First-principles data

| compound | case | theory | remark | d(O–O) [angstrom] | highest defect-mode frequency in the harmonic, fixed-host approximation [cm^-1] | average partial charge of that oxygen from Bader analysis [e] |
|---|---|---|---|---|---|---|
| molecular O2 interstitial defect in a-InGaZnO4 cooled at a rate of 270 K ps⁻¹ | charge -2, as a peroxide ion, with O bonded to In at 2.05 Å, and O bonded to In at 2.17 Å, Ga at 2.17 Å | DFT-r2SCAN | a learned potential made the glass; in a larger cell the conduction band may take its electrons | 1.474 | 897 | -0.70 |